{"formula": "SiO2 on Si(110)", "case": "interstitial O (charge 0; 7.9 Å into the Si from the interface; nearest its centre are O at 0.0 Å, Si at 1.6 Å and Si at 1.6 Å) in a stack", "xc": "PBEsol on HSE06 geometries", "remark": "atoms' shifts narrowly missed their lab check; one small model of the interface", "defect-induced initial-state Si 2p binding-energy shift averaged over 2 atoms 1.6 Å from the defect center [eV]": 0.22, "initial-state contribution to the defect-induced Si 2p binding-energy shift of an atom 2.9 Å from the defect's center [eV]": -0.17, "defect-induced initial-state Si 2p binding-energy shift averaged over 2 atoms 3.0 Å from the defect center [eV]": -0.17, "defect-induced initial-state Si 2p binding-energy shift averaged over 2 atoms 3.2 Å from the defect center [eV]": -0.14, "initial-state contribution to the defect-induced Si 2p binding-energy shift of an atom 3.3 Å from the defect's center [eV]": -0.12, "defect-induced initial-state Si 2p binding-energy shift averaged over 4 atoms 3.7 Å from the defect center [eV]": 0.06}